First-principles data

| Crystal | Symmetry | Case | Theory | Remark | Result |
|---|---|---|---|---|---|
| rhombohedral PbSiGe2 (11-20) surface | R3m, #160 | 6.3 Å thick | LDA | - | density of states within about 0.2 eV of the Fermi level 0.544 states/eV per atom |
| tetragonal CdCu2 (110) surface | I4/mmm, #139 | 4.4 Å thick | PBE | - | density of states within about 0.2 eV of the Fermi level 0.384 states/eV per atom |
| orthorhombic WMo2 | Fmmm, #69 | - | LDA (VWN) | - | density of states within about 0.2 eV of the Fermi level 0.584 states/eV per atom |
| 4H hexagonal silver (0001) surface | - | 11.7 Å thick | LDA | - | density of states within about 0.2 eV of the Fermi level 0.283 states/eV per atom |
| TaNi2 | - | (110) film, about 11 Å thick, with Ti for the outermost Ni | LDA | - | density of states within about 0.2 eV of the Fermi level 1.254 states/eV per atom |
| trigonal InGaO2 | P3m1, #156 | two-dimensional (2D) nanosheet, 1-layer | LDA | - | density of states within about 0.2 eV of the Fermi level 0.123 states/eV per atom |
| PtNiSi2 | P4mm | (110) surface, 4.6 Å film | PBE | - | density of states within about 0.2 eV of the Fermi level 0.231 states/eV per atom |
| hexagonal magnesium diboride (11-20) surface | - | 9.1 Å thick | vdW-DF-cx | - | density of states within about 0.2 eV of the Fermi level 0.261 states/eV per atom |
| cubic PdSe2 (palladium diselenide) | Pa-3, #205 | (010) slab, 9.4 Å thick | PBEsol | - | density of states within about 0.2 eV of the Fermi level 0.407 states/eV per atom |
| orthorhombic WGeSi (010) surface | Cmmm, #65 | 12.0 Å thick | revPBE | doubtful | density of states within about 0.2 eV of the Fermi level 0.464 states/eV per atom |
| CsCl-type LiAg | Pm-3m | (110) surface, 17.6 Å film | PBE+D3 | doubtful | density of states within about 0.2 eV of the Fermi level 0.327 states/eV per atom |
| hexagonal CoAg (11-20) surface | P-6m2, #187 | 8.0 Å thick | WC | - | density of states within about 0.2 eV of the Fermi level 1.063 states/eV per atom; spin polarisation near the Fermi level -67.24 %; largest spin moment on one atom 1.809 μB |
| Hf2CrN3 | P-3m1 | (10-10) surface, 5.5 Å film | RPBE | - | density of states within about 0.2 eV of the Fermi level 0.329 states/eV per atom; spin polarisation near the Fermi level 33.95 %; largest spin moment on one atom 1.069 μB |
| tetragonal NiIn2 (101) surface | I4/mcm, #140 | 8.4 Å thick | r2SCAN | doubtful | density of states within about 0.2 eV of the Fermi level 0.524 states/eV per atom |
| rhombohedral RuCuAl4 (11-20) surface | R-3m, #166 | 8.2 Å thick | PBE | - | density of states within about 0.2 eV of the Fermi level 0.467 states/eV per atom |
| B20-type manganese monogermanide | - | - | r2SCAN | doubtful | density of states within about 0.2 eV of the Fermi level 0.462 states/eV per atom; spin polarisation near the Fermi level -13.60 % |